First-principles data

- gas-phase dissociative ionization e⁻ + Mo(vtms)(CO)5 → Mo(vtms)(CO)4⁺ + CO + 2 e⁻, vtms: vinyltrimethylsilane: B2GP-PLYP-D3(BJ)//ωB97X-D3(BJ) (remark: not checked against measurements; a structure keeps a stray imaginary mode) thermochemical onset at 0 K 8.82 eV
- perovskite cell of 8 CaTiO₃ units with co-substitution of 1 Ca by Na and 1 Ti by Nb, one quasi-random cell, stress-free, space group P1, pseudocubic axes a ≤ b ≤ c: DFT-LDA (remark: the same calculation in PBEsol on the r2SCAN+rVV10 structure missed its lab check) ion-clamped dielectric constant in the a direction 6.22, bb component of the electronic dielectric tensor 6.16, ε_∞ (E ∥ c) 6.17
- MoF₅* + H* → MoF₄* + HF* on Si-terminated Mo₃Si(110) with a H precoverage of 14.8 per nm², 1.35 nm² cell: harmonic transition-state theory on rev-vdW-DF2 (remark: this method missed its lab check on clean surfaces' barriers; the layer rearranges into a higher form than its reference, and a lower one may exist; it may split as it lands; only an estimate, as no saddle converged; may be too fast, as any rise to the separated fragments isn't counted) log10 of the forward rate constant in s⁻¹ at 200 °C, per site at unit coverages -6.4, log10 of the forward rate constant in s⁻¹ at 300 °C, per site at unit coverages -2.7, log10 of the forward rate constant in s⁻¹ at 400 °C, per site at unit coverages -0.2
- amorphous InZnO_x (In/Zn = 1/5), O atom (of a hydroxyl; neighbours Zn at 2.06 Å (which has 4 O), Zn at 2.07 Å (4 O), Zn at 2.09 Å (4 O); H at 0.970 Å; 0.97 Å from the defect) at interstitial H (charge +1; as a hydroxyl; nearest metals Zn at 2.4 Å, Zn at 2.5 Å, Zn at 2.5 Å, Zn at 2.6 Å and Zn at 2.7 Å), 1 eV broadening, energy scale calibrated to ZnO's measured peak: r2SCAN with half a core hole (remark: not checked against measurements; a learned potential made the glass; includes a lasting rearrangement of the glass) cross section at the 1st of 2 maxima in the O K-edge NEXAFS spectrum 1.29 Mb, oxygen K-edge photoabsorption cross section at peak 2 of 2 0.67 Mb
- α-Al₂O₃ (space group R3̄c, No. 167), Taᵢ, in its lowest form at each charge: HSE (remark: not checked against measurements) trap level E_t − E_v (3+/1+) 5.27 eV, pressure coefficient of the (+3/+1) charge transition level with respect to the valence band edge -10 meV/GPa, pressure derivative of the (+3/+1) level depth below the conduction-band minimum 61 meV/GPa
- amorphous GaZnO_x (Ga/Zn = 1/5), O atom (neighbours Zn at 1.87 Å (which has 3 O), Zn at 1.93 Å (4 O), Zn at 1.98 Å (4 O), Zn at 2.29 Å (4 O); 2.61 Å from the defect) at interstitial H (charge -1; as H on metal; nearest metals Zn at 1.7 Å, Zn at 1.7 Å, Ga at 2.9 Å, Zn at 3.2 Å and Zn at 3.2 Å): r²SCAN (remark: not checked against measurements; a learned potential made the glass; usually not the lowest form at this charge; without the cell's charged background, about 0.2 eV higher per unit of positive charge; with the core hole its sign may differ) initial-state O 1s core-level binding energy shift relative to the O average in the defect-free film -0.28 eV, O 1s binding energy shift in the initial-state approximation, relative to the same atom without the defect -0.86 eV
- organosilicate glass (SiCOH) with one methyl group to each Si (modelled as Si22C22O33H66), reaction Si-CH3 + H2S → Si-SH + CH4 of one molecule with one Si-CH3 bond, at one 1.84 Å bond picked as typical, with the attacked Si bonded to O at 1.62, O at 1.63, O at 1.63 and C at 1.84 Å, and the leaving C to 3 H and 1 Si at angles of 111°, 111° and 111° to the bond: r2SCAN+rVV10 (remark: this method missed its lab check on reaction energies; the glass is a bond-switching model) ΔG_r (byproduct removed to the gas phase, T = 25 °C, p_i = 1 bar for every gas) -0.54 eV, ΔG_r (byproduct removed to the gas phase, T = 400 °C, p_i = 1 bar for every gas) -0.48 eV, ΔG_r (byproduct removed to the gas phase, T = 900 °C, p_i = 1 bar for every gas) -0.39 eV
- HfO2 (space group Pca21), Si on Hf's site next to Zr on Hf's site, charge +1, spin 1/2, about C1 symmetry, nucleus: Zr with 7 O at 2.00 to 2.71 Å, part of the defect, 2.71 Å from the atom with the most spin: PBEsol on HSE06 geometries (remark: the electron may be partly the host's own; the isotropic part lacks core polarization) anisotropic component (A∥ − A_iso)/2 of the ⁹¹Zr hyperfine tensor -0.39 MHz
- Hf₀.₅Zr₀.₅O₂ (orthorhombic, (100) orientation) on SiO₂ (amorphous), Si atom (bonded to 4 O at 1.58 to 1.69 Å; 3.2 Å from the defect's centre; 1.0 Å into the amorphous SiO2 from the interface) at an O vacancy with added Cl (charge +3; 0.5 Å into the amorphous SiO2 from the interface) in a stack: HSE06 ΔSCF (remark: atoms' shifts narrowly missed their lab check; one small model of the interface; the alloy is an ordered stand-in; the frozen core made Si's shifts 12% too large in test molecules) XPS binding-energy shift of Si 2p from the same atom's defect-free value 1.20 eV
- amorphous InZnO_x (In/Zn = 1/1), In atom (with a share of the trapped electrons; neighbours O at 2.07, 2.15, 2.31 and 2.58 Å; nearest metal In at 2.67 Å; 2.65 Å from the defect) at interstitial H (charge -1; as a hydroxyl; nearest metals In at 2.6 Å, Zn at 2.6 Å, In at 2.6 Å, In at 2.9 Å and Zn at 2.9 Å): r2SCAN ΔSCF (remark: not checked against measurements; a learned potential made the glass; metals trap two of the electrons, and in HSE06 such forms are almost never as stable as charge +1; includes a lasting rearrangement of the glass; without the cell's charged background, about 0.2 eV higher per unit of positive charge) In 3d XPS binding energy shift vs. the mean over In atoms in the defect-free film -0.03 eV
- HfO₂:(Mg,Ta) in the polar Pca2₁ phase, on 3.12% and 6.25% of cation sites respectively, stress-free, one quasi-random Hf29Ta2MgO64 cell, single domain, axis 1 the long one and 3 along the polarization as counted from fluorite: DFT-LDA (remark: not checked against measurements) stiffness matrix element C44 94 GPa, stiffness matrix element C55 98 GPa, stiffness matrix element C66 139 GPa
- zero-bias MIM junction of FE Hf₀.₅Zr₀.₅O₂(111) (Pca2_1) with Ru(0001) on both sides, 6 cation planes thick, ordered alloy, hcp Ru strained to fit the film, abrupt single-domain model, polarization counted from cubic fluorite, with Sc in place of all the outermost cations and 1/2 O removed for each outermost cation at its top interface, polarized toward the top interface: RPBE on r2SCAN+rVV10 geometries (remark: not checked against measurements) top-interface n-type SBH change from its stoichiometric value 0.12 eV
- baddeleyite (ZrO₂), (Nb_Zr–Cl_O) defect complex, charge -1, spin 1/2, on the O site with 3 Zr at a mean 2.09 Å, about C1 symmetry, nucleus: Nb with 6 O at 2.12 to 2.34 Å and 1 Cl at 2.39 Å, part of the defect and with the most spin: DD-PBE0 on HSE06 geometries local spin population from Voronoi analysis 0.830 electrons
- bilayer of GaSe-type GaInS2 (S-Ga-In-S from the bottom) on SnS2 sliding from AbC AccA to AbC BaaB stacking, sites lettered from the bottom, anions in capitals, strained to a common lattice: r2SCAN+rVV10 (remark: not checked against measurements; the shear stress is rough) max. interlayer shear stress leaving AbC AccA stacking 325 MPa
- clean (110) surface of molybdenum, C atom (in C6H18HfN3; bonded to 3 H and N; C-N 1.45 Å) of the adsorbed product of the step Hf(NMe2)4 → Hf(NMe2)3* + NMe2*, coverage 0.89 per nm²: RPBE ΔSCF on r2SCAN+rVV10 geometries (remark: not checked against measurements; the product may have lower forms; the hole is probably overscreened in this small cell; a charge-transfer final state, so the main line may lie higher) core-level C 1s binding-energy shift (relative to C bonded to 3 H and N in gaseous Hf(NMe2)4, a mean over 8 such atoms, after adding the adsorbate-free surface's work function) -0.54 eV
- cubic Rh (space group Fm3̄m, No. 225), antimony atoms randomly occupying rhodium lattice sites, 12.0 per 100 lattice sites: GGA-PBEsol typical Sb–Sb nearest-neighbor distance 3.08 angstrom, typical nearest-neighbor distance from Sb to Rh 2.62 angstrom, typical Rh–Rh nearest-neighbor distance 2.64 angstrom
- interstitial H in amorphous In-Ta oxide (In:Ta = 5:1), mean over sites: HSE (remark: a learned potential made the glass; not checked against measurements; leaves out levels buried in the valence band, so may be too shallow; some of its traps are shallow in r2SCAN, and may ionise in a larger cell) occupied Kohn-Sham defect eigenvalue with respect to the CBM at charge -1, OH group beside two trapped electrons -0.96 eV
- cubic SrO (space group Fm3̄m, No. 225), brittle cleavage parallel to the (100) crystallographic plane, cut between atomic planes 2.58 Å apart, with Sr and O outermost on both sides: PBEsol on rescaled r2SCAN geometries (remark: not checked against measurements) Griffith work of fracture after relaxation in a 1×1 in-plane cell (both fracture surfaces together) 1.13 J/m², sum of the unrelaxed surface energies of the two cleavage faces (γ_1 + γ_2) 1.183 J/m², rigid-block cohesive strength estimated at the separation of maximum traction in r2SCAN 9.09 GPa
- C-type Sc₂O₃, Co_Sc, on the 8a site with 6 O neighbours at a mean 2.12 Å: DD-RSH-CAM (remark: a further charge may be stable; this method missed its lab check) lowest charge state that is stable -1 e
- Si₃N₄ on the polar planes of GaN, Ga atom (bonded to 1 H at 1.80 Å and 4 N at 1.98 to 2.03 Å; bonded to the added H; 4.0 Å into the GaN from the interface at the N face (000-1) of GaN) at interstitial H (charge -1; 4.7 Å into the GaN from the interface at the N face (000-1) of GaN) in a stack: PBEsol ΔSCF on HSE06 geometries (remark: atoms' shifts narrowly missed their lab check; one small model of the interface) XPS binding-energy shift of Ga 2p from the same atom's defect-free value -0.69 eV, Ga 2p binding-energy shift excluding final-state screening, vs. the same atom with no defect -0.67 eV, screening part of the defect-induced Ga 2p core-level shift (same atom, with vs. without the defect) -0.02 eV
- ZB ZnO containing hafnium dopants on 4.17% of cation sites and compensating cation vacancies at a site fraction of 4.17%, stress-free, one quasi-random Zn44Hf2O48 cell: r²SCAN (remark: not checked against measurements) lattice constant a 4.548 angstrom
- amorphous In-Ga-Zn oxide (In:Ga:Zn = 2:1:3), In atom (bonded to 5 O; 2.76 Å from the defect) at interstitial H (charge -1; as a hydroxyl; nearest metals Zn at 2.6 Å, Zn at 2.6 Å, In at 2.6 Å, In at 2.8 Å and In at 2.8 Å): r²SCAN (remark: such values missed their lab check, which had only other elements; a learned potential made the glass; it may ionize in a larger cell; metals trap two of the electrons, and in HSE06 such forms are almost never as stable as charge +1; includes a lasting rearrangement of the glass) QCC C_Q for In-115 -175 MHz, quadrupolar asymmetry parameter η_Q 0.40
- monolayer WSe2, etch step Cl2(g) → Cl (held as an anion, near the surface but with no covalent bond to it) + Cl (on 1 Se) (Cl2 breaking its Cl-Cl bond), 1.51 nm² cell: HSE06-D3(BJ)//r2SCAN+rVV10 (remark: its k-points omit Γ, so the gap may be too wide) calculated gap between the highest occupied and lowest unoccupied levels of the thin slab before reaction, including surface states 2.17 eV, pre-reaction highest occupied energy level of the slab with respect to vacuum -5.55 eV, vacuum-referenced lowest unoccupied eigenvalue of the slab prior to the step -3.38 eV, calculated electronic gap of the thin slab model at the TS geometry, counting surface states 0.71 eV, calculated thin-slab band gap including surface states with the products adsorbed 0.80 eV
- first transition state in the aqueous cleavage of the Si-O bond of Si(CF3)(OH)2-OSiH3 (a cluster model of a low-k film or a silane's monolayer) by OH⁻, 3 further explicit waters, etchant at 1 mol/L, associative path; at this point: Si-O forms and 2 H transfers: ωB97M-V/SMD//B3LYP-D4 Si-O Wiberg bond order (bond to the leaving group) 0.68, q_IAO(central Si) 1.74 e, IAO charge on the leaving O -1.02 e, WBI of the forming Si–O bond 0.24